Simulation summary

Within r²SCAN on r²SCAN+rVV10 geometries, one triplet O2 molecule in SiO2 in non-crystalline form (bottleneck of the migration path in one cell (ring of 7 Si, 7 O), centred 2.1 Å from the nearest unperturbed host atom, with a shortest contact of 2.59 Å between O and O) (remark: not checked against measurements; a learned potential made the glass; the search can miss sites where the gas takes an electron or reacts) is found to have a percolation barrier for permeation through the glass, measured from the free gas of 0.70 eV and a diffusion barrier (highest point on the lowest-barrier path through the glass, relative to the lowest-energy site) of 0.81 eV.
One H2O molecule in carbon-doped oxide (SiCOH) with two CH3 for every three Si (amorphous Si27C18O45H54 model) (bottleneck of one cell, d(center–nearest atom) = 1.61 Å in the unperturbed host, guest–host d_min = 2.07 Å for H···O) was studied in r²SCAN+rVV10 (remark: not checked against measurements; the glass is a bond-switching model; a lower path may be missing), where its percolation barrier for permeation through the glass, measured from the free gas equals -0.15 eV, its diffusion barrier (highest point on the lowest-barrier path through the glass, relative to the lowest-energy site) equals 0.32 eV and its ZPVE contribution to the permeation energy barrier equals 0.07 eV.